Calculated properties

CuAsSe2 (Cm) / r²SCAN+rVV10 / closest Cu–Se contact distance: 2.31 Å / closest As–Se contact distance: 2.36 Å
FeGdO4 (No. 141) / r²SCAN+U / closest Fe–O contact distance: 1.71 Å / closest Gd–O contact distance: 2.36 Å
B2Br8RbTl (No. 148) / r²SCAN+rVV10 / closest B–Br contact distance: 2.00 Å / closest Tl–Br contact distance: 3.42 Å / closest Rb–Br contact distance: 3.50 Å
CoFeMnV (No. 216) / DFT (r2SCAN) / closest Fe–Co contact distance: 2.52 Å / closest Mn–Co contact distance: 2.52 Å / closest V–Mn contact distance: 2.52 Å